[PBEsol] MnAl [P4/mmm]: density of states within about 0.4 eV of the Fermi energy = 0.595 states/eV per atom, spin polarisation in the vicinity of the Fermi level = -40.17 %, largest atomic spin magnetic moment = 2.286 μB [observed: MnAl (τ, P4/mmm): ordered moment 1.94 μB (for Mn)]
[r²SCAN+rVV10] SrPb2Te3(11-20) [#164], 9.2 Å thick film: EA = 3.08 eV
[PBEsol+D3(BJ)] SrCuTeF [P4/nmm], Cl substituting for Te, 1 in 8: theoretical maximum bandgap in the neighbourhood of the Fermi energy = 0.555 eV, theoretical electronic gap between occupied and empty levels = 0.000 eV
[PBEsol] Ti5Mn4Fe [P4/mmm]: mean atomic volume = 12.6 Å^3/atom
[optB88-vdW] Fe5GaAl2 [#139], neutral Al on the Ga site, 32-atom cell, μi = μi(pure element) (remark: doubtful: it includes the strain energy of another functional's geometry): defect formation energy = -0.65 eV
[HSE06] RbNaMg2P2 [#99], Ba dopant on a Rb site, substitution level 1/8 (remark: doubtful: it includes the strain energy of another functional's geometry): ΔE_sub = -0.23 eV
[PBEsol] Hg3STe2 [Cmc21], (100) surface, 13.4 Å film: EA = 4.58 eV
[mBEEF] Zr3Ru2Si4 [#12] (remark: doubtful: it includes the strain energy of another functional's geometry): E_form = -0.82 eV atom⁻¹
[MACE-MPA-0 (machine-learned potential)] Cu2HfSe3 [#12] (remark: without LO-TO splitting): highest-frequency Γ mode without LO–TO splitting = 213 cm⁻¹
[HSE06] Sc3Ru2Ni [#123] (remark: doubtful: it includes the strain energy of another functional's geometry): E_form = -0.72 eV atom⁻¹
[PET-OMat-S (machine-learned potential)] In3FeIr4O14 [#166] (remark: doubtful: the cell and its end members may not have kept one structure): alloy formation enthalpy from the Fd-3m parent compounds In2Ir2O7 and Fe2Ir2O7 = -7.684 meV per atom
[PBEsol] ScPdCuSn [#216], neutral Pd on the Cu site, 32-atom cell, μi = μi(pure element): defect formation energy = -0.92 eV